Computed values

Q: What does r2SCAN+rVV10 give for ethanol adsorbed on amorphous SiO2 surface bearing 4.1 OH groups per nm² (surface cell area 1.45 nm²) (remark: one patch of a glass that a learned potential made; the slab has a lower form)?
A: The nearest-neighbor distance from the molecule's O to surface H is 1.59 Å, the nearest-neighbor distance from the molecule's H to surface O is 1.91 Å and the sum of the Bader net atomic charges over the adsorbed molecule is 0.04 e.

Task: estimate the r2SCAN+rVV10 result for Mo(CO)6 adsorbed on a full inhibitor layer of benzotriazole (bound by benzotriazole + NH2* → C6H4N3* + NH3; 3.4 per nm²), less one molecule per cell, on amorphous Si3N4 with 4.3 NH2 and 4.3 NH per nm² (1.16 nm² cell) (remark: one patch of a glass that a learned potential made; the slab has a lower form).
Answer: nearest-neighbor distance from the molecule's O to surface H 2.44 Å, vertical position of the precursor's Mo atom relative to the topmost non-hydrogen atom of the unperturbed layer, positive above -0.7 Å and sum of the Bader net atomic charges over the adsorbed molecule -0.05 e